Computed values

Formula  Case  Functional  Remark  log10 of the uptake rate on TiN(100) over that on ZrO2 at 150 °C  log10 of the uptake rate on TiN(100) over that on ZrO2 at 250 °C
bare TiN(100) versus hydroxylated monoclinic ZrO2(-111), with 4.5 bridging OH per nm²  initial uptake of tetrakis(dimethylamido)zirconium after the inhibitor bis(dimethylamino)dimethylsilane (100 Pa; a layer with a one-molecule gap in each cell wherever it stays), precursor pressure of 10 Pa  transition-state theory on optB88-vdW//r²SCAN+rVV10 (no better than guessing on published processes)  r2SCAN+rVV10 missed its lab check on sticking probabilities; first steps on ideal surfaces, not a film's selectivity; this approach missed its lab check on selectivity; uptake on TiN(100) may be too high  0.0  0.0